DFT results

Compound & System & Functional & Remark & Molecular adsorption energy (negative if bound) [eV] \\
\hline
native oxide of molybdenum, modeled as amorphous MoO$_{3}$ with 4.1 OH per nm² & tricarbonyl(trimethylenemethane)ruthenium adsorbed on a full inhibitor layer of butylphosphonic acid (bound by BuPO3H2 + OH* → PC4H10O3* + H2O; 3.4 per nm²), 1.46 nm² supercell & r2SCAN+rVV10 & not checked against measurements; one patch of a glass that a learned potential made & -0.54 \\
amorphous SiO$_{2}$ film surface with an areal OH density of 4.1/nm² & Mo(CO)6 adsorbed on a full inhibitor layer of octylphosphonic acid (bound by OctPO3H2 + OH* → PC8H18O3* + H2O; 4.1 per nm²), less one molecule per cell,, 1.45 nm² supercell & HSE06-D3(BJ)//r2SCAN+rVV10 & not checked against measurements; one patch of a glass that a learned potential made; the reference layer relaxed to a lower form; the slab has a lower form & -0.51 \\
bare TiN(100) & H2 adsorbed on a full inhibitor layer of methanethiol (bound by MeSH → CH3S* + ½ H2; 6.2 per nm²), 1.78 nm² cell & rev-vdW-DF2//r2SCAN+rVV10 & r2SCAN+rVV10 missed its lab check on layers' densities and losses & -0.07 \\
bare (0001) face of ruthenium & bis(ethylcyclopentadienyl)ruthenium adsorbed on a full inhibitor layer of acetone (bound by acetone → C3H5O* + ½ H2; 4.4 per nm²), 1.57 nm² supercell & r2SCAN+rVV10 & not checked against measurements & -0.81 \\